When NdFe5P3 (Cmcm) is calculated with DFT-PBE, the volume per atom is 13 Å3/atom. We ran PET-OMat-S (machine-learned potential) on Ni6SiS2 (I4mm) and found that its volume per atom is 12 Å3/atom. When In6Te (R-3m) is calculated with MACE-MPA-0 (machine-learned potential), the volume per atom is 40 Å3/atom. When TaNbC2 (P-6) is calculated with SevenNet-0 (machine-learned potential), the volume per atom is 12 Å3/atom.